- tetragonal InNi2Np2 (P4/mbm), (100) slab, 10.5 Å thick layer: GGA-PBEsol (remark: not the ground state) magnetic moment 1.52 μB/atom
- monoclinic V2Ta2C3 (C2/m), (001) slab, 10.0 Å thick layer: HSE06 work function 3.65 eV
- AgZn3InS5 (P1), Bi substituting for S (site 2 of 10), 1 in 20: HSEsol theoretical widest gap near the Fermi level 1.066 eV, theoretical gap between filled and empty levels 1.066 eV, net spin moment of the cell 1 μB, largest spin moment on one atom 0.335 μB
- trigonal In2AuPd (P-3m1): HSE06 (remark: doubtful: it includes the strain energy of another functional's geometry) formation energy -0.44 eV/atom
- Cd2Zn2S3Se (R3m), Sb substituting for Cd (site 1 of 2), 1 in 8: r²SCAN (remark: doubtful: the cell's symmetry or starting geometry may have kept it from a lower structure) substitution energy 3.32 eV
- Hf5C4N (Immm), (010) surface, 9.2 Å film: HSE06 work function 3.39 eV
- cubic YbB6 (Pm-3m), (110) slab, 8.7 Å thick layer: N12 work function 4.87 eV [observed: YbB6 (Pm-3m): work function = 3.13 eV (thermionic emission)]
- Ag4Al3 (R3m), (11-20) surface, 5.8 Å film: GGA-PBEsol work function 4.27 eV
- MnPbTeO6 (P312), neutral O vacancy, 27-atom cell, from the pure elements: r2SCAN+rVV10 (remark: not the ground state) formation energy 3.00 eV
- monoclinic SnPt2Ca2 (C2/m), Ge at the Sn position, 1 in every 6 substituted: PET-OMat-S (machine-learned potential) substitution energy 0.04 eV
- MgRb2HF3, film, in (100) orientation,, ~10 Å slab cut parallel to {100} of the tetragonal parent structure, with Tl occupying the outermost Rb sites: HSE06 electron affinity 2.36 eV
- trigonal MgBaAsH (P3m1), (11-20) slab, 4.5 Å thick layer: HSE06 distance between the film's outermost nuclei 4.688 Å, shortest distance between two atoms 1.841 Å